DFT results

HSE06 hybrid DFT predicts that Zr on Ga's site in GaAl7N8 (Cm) (an ordered alloy) (remark: less sure for a partly filled d or f shell; a lower state may be missing; a charge may not be stable; the host's gap may be too narrow; this method missed its lab check) has a transition level above valence band (0/-1) of 5.19 eV and a transition level below conduction band (0/-1) of 0.04 eV.
DD-RSH-CAM + a hydrogenic model with r2SCAN's band mass predicts that the point defect Cu$_{i}$ in 4H-SiC (remark: a lower state may be missing; less sure for a partly filled d or f shell; this method missed its lab check) has a transition level above valence band (+1/0) of 3.29 eV and a transition level below conduction band (+1/0) of 0.05 eV.